DFT results

1. iridium monosilicide (P213), Pd-for-Ir substitution (Pd_Ir), 1 in 16: MACE-MPA-0+D3(BJ) (machine-learned potential) energy of substitution 0.3 eV
2. CoFe7 (Im-3m), Pt-for-Co substitution (Pt_Co), 1 in 4: MACE-MPA-0 (machine-learned potential) energy of substitution 0.0 eV
3. β-beryllium monoxide, B-for-Be substitution (B_Be), 1 in 16: MACE-MPA-0 (machine-learned potential) energy of substitution 2.2 eV
4. TaSi4C5 (P3m1), P-for-C substitution (P_C) (site 3 of 5), 1 in 20: PET-OMAD-S (machine-learned potential) energy of substitution 0.4 eV
5. 15R-SiC (R3m), B substituting for C (site 4 of 5), 1 in 20: PBE+D3(BJ) (remark: doubtful: it includes the strain energy of another functional's geometry) energy of substitution 2.1 eV
6. SnGe2SeTe2 (P3m1), Sb-for-Se substitution (Sb_Se), 1 in 4: PET-OMat-S (machine-learned potential) energy of substitution 1.0 eV
7. Ge2SbAlTe5 (P3m1), Cd-for-Al substitution (Cd_Al), 1 in 4: MACE-MPA-0 (machine-learned potential) (remark: doubtful: it includes the strain energy of another functional's geometry) energy of substitution 0.3 eV
8. TiSe2O6 (P21/c), Sb-for-Ti substitution (Sb_Ti), 1 in 4: PET-OMat-S (machine-learned potential) energy of substitution 5.3 eV
9. In2La6CO (P4/mmm), Se-for-O substitution (Se_O), 1 in 4: SevenNet-l3i5 (machine-learned potential) energy of substitution 2.9 eV
10. Sn2ZnMgO6 (R3), Al-for-Zn substitution (Al_Zn), 1 in 4: PBEsol energy of substitution -2.3 eV
11. Al5Ag (P2/m), B-for-Al substitution (B_Al) (next to 1 Ag and 11 Al), 1 in 30: MACE-MPA-0 (machine-learned potential) energy of substitution 1.6 eV
12. ordered Cd0.5Hg0.5S (P3m1), As-for-S substitution (As_S) (next to 1 Cd and 3 Hg), 1 in 18: PBE energy of substitution 1.5 eV
13. Pt4SSe7 (Pm), Fe substituting for Pt (site 3 of 3), 1 in 8: SevenNet-l3i5 (machine-learned potential) (remark: doubtful: it includes the strain energy of another functional's geometry) energy of substitution 0.6 eV
14. ZrTi3O8 (C222), Ta substituting for Ti (site 1 of 2), 1 in 9: LDA (remark: doubtful: it includes the strain energy of another functional's geometry) energy of substitution 0.7 eV
15. AlInZnS4 (R3m), Sn-for-In substitution (Sn_In), 1 in 4: PBEsol+D3(BJ) (remark: doubtful: it includes the strain energy of another functional's geometry) energy of substitution 0.8 eV
16. SnSi3C2Ge2 (Pmm2), Sb-for-Ge substitution (Sb_Ge) (2-fold site), under +3% of biaxial strain in the (001) plane (on the ordered crystal's own axes), 1 in 8: PET-MAD-S 1.6 (machine-learned potential) energy of substitution 0.0 eV
17. GaAlAsSb (Cm), Hg substituting for Ga (next to 2 As and 2 Sb), 1 in 8: r2SCAN (remark: doubtful: it includes the strain energy of another functional's geometry) energy of substitution 1.1 eV
18. SiC7 (P-42m), B substituting for C (site 1 of 3), under +0.8% of biaxial strain in the (001) plane, 1 in 28: PBE energy of substitution 0.4 eV
19. SiGe (P3m1), Sb substituting for Ge (site 1 of 3), 1 in 12: PBEsol (remark: doubtful) energy of substitution 0.9 eV
20. SbI4 (Imma), Ge-for-Sb substitution (Ge_Sb), 1 in 6: PBE+D3(BJ) energy of substitution 0.3 eV
21. MgZn2O3 (P63mc), Mn substituting for Zn (site 2 of 2), 1 in 12: WC (remark: doubtful: it includes the strain energy of another functional's geometry) energy of substitution 0.4 eV
22. InBNSb (P3m1), Si-for-B substitution (Si_B), 1 in 9: SevenNet-l3i5 (machine-learned potential) energy of substitution -0.1 eV
23. Ga3AlO6 (R3), Sn substituting for Ga (site 2 of 3), 1 in 12: SevenNet-0 (machine-learned potential) energy of substitution 1.7 eV
24. zinc-blende aluminum monophosphide (F-43m), Si-for-Al substitution (Si_Al), 1 in 16: PET-MAD-S 1.6 (machine-learned potential) energy of substitution 1.1 eV